Simulation summary

orthorhombic Ni<sub>5</sub>Co (Cmmm) by EAM (force field) -> volume 11 Å³/atom
KBaV2O6 (Fm-3m), on the lattice of KBaTa2O6 by PBEsol+DMFT -> calculated band gap 0.0 eV
alpha-GeS, +1.5% shear strain between [010] and [100] by BEEF-vdW -> lowest optical phonon at the zone centre (negative if imaginary) 40.48 cm⁻¹
monoclinic RhBa<sub>4</sub>AsBrCl (P2/m) by r2SCAN+D3(BJ) -> calculated band gap 1.1 eV
tetragonal Ga<sub>2</sub>CuS<sub>4</sub> (I-4) by DFT (LDA) (remark: doubtful: it includes the strain energy of another functional's geometry) -> energy of formation -0.6 eV/atom
rhombohedral SnZr<sub>2</sub>N (R-3m) by DFT-r2SCAN -> volume 17 Å³/atom
tetragonal ordered Mg<sub>0.5</sub>Hg<sub>0.5</sub>SnP<sub>2</sub> (I-4), -0.8% uniaxial strain along [001] by MACE-MPA-0 (machine-learned potential) -> volume 26 Å³/atom
rhombohedral ordered Ba<sub>0.5</sub>Ca<sub>0.5</sub>Se (R-3m), on the lattice of BaCaTe2 by DFT (LDA) -> calculated smallest direct gap 2.186 eV